r²SCAN gives CdHfAs2 (R-3m) (on the lattice of MgHfAs2) (remark: without LO-TO splitting) a top zone-centre optical mode of 212 1/cm.
GFN1-xTB (tight binding) predicts that ordered Sn0.375Ge0.625 (Cm, no. 8) ((001) plane strained biaxially by +3%) (remark: without LO-TO splitting) has a top zone-centre optical mode of 235 1/cm.
PET-OMat-S (machine-learned potential) predicts that strontium hafnium copper arsenide (SrHfCuAs2) (I-4m2, no. 119) (remark: without LO-TO splitting) has a top zone-centre optical mode of 221 1/cm.
r²SCAN gives potassium silver antimonide (K2AgSb) (Cmcm, no. 63) (under uniaxial strain of -0.75% in the [100] direction) (remark: without LO-TO splitting) a top zone-centre optical mode of 191 1/cm.
PBEsol gives the Hf-Pd-Cu-In compound HfPdCuIn (F-43m, no. 216) ((110) plane strained biaxially by +1.5%) (remark: without LO-TO splitting) a top zone-centre optical mode of 166 1/cm.
Stillinger-Weber (force field) gives ordered Hg0.6Zn0.4Te (I-4m2, no. 119) (under uniaxial strain of +1.2% in the [001] direction) (remark: without LO-TO splitting) a top zone-centre optical mode of 258 1/cm.
PET-MAD-S 1.6 (machine-learned potential) predicts that lithium rhodium fluoride (LiRhF4) (Cmmm, no. 65) (under uniaxial strain of -1.2% in the [010] direction) (remark: without LO-TO splitting) has a top zone-centre optical mode of 560 1/cm.
rigid-ion Morse (force field) predicts that SrZn3O4 (Pm-3m) (remark: without LO-TO splitting) has a top zone-centre optical mode of 744 1/cm.
r²SCAN gives gallium aluminum phosphide (GaAl2P3) (Imm2, no. 44) (under uniaxial strain of +1% in the [100] direction) (remark: without LO-TO splitting) a top zone-centre optical mode of 446 1/cm.
r²SCAN gives AgFO4SZn (C2/c, no. 15) (in the NaZnSO4F lattice) (remark: without LO-TO splitting) a top zone-centre optical mode of 1126 1/cm.
MACE-MPA-0 (machine-learned potential) gives indium yttrium telluride (InYTe2) (R3m, no. 160) (in the InBiTe2 lattice) (remark: without LO-TO splitting) a top zone-centre optical mode of 161 1/cm.
PET-OMat-S (machine-learned potential) predicts that the Cu-Ag-Sn compound CuAgSn (P4/nmm, no. 129) (remark: without LO-TO splitting) has a top zone-centre optical mode of 176 1/cm.